Calculations on Sr2MgIrO6 (I4/m) with DFT-r2SCAN yield an electron effective mass of 0.97 m_e. With r2SCAN+U, we obtain for orthorhombic AsFeO4 (Pmn2_1) an electron effective mass of 21.00 m_e. With r2SCAN+rVV10, we obtain for Ba5Sn2Te2 (Cmce) an electron effective mass of 1.30 m_e. Calculations on hexagonal N3YZn3 (P6_3/mmc) with DFT-r2SCAN yield an electron effective mass of 0.17 m_e.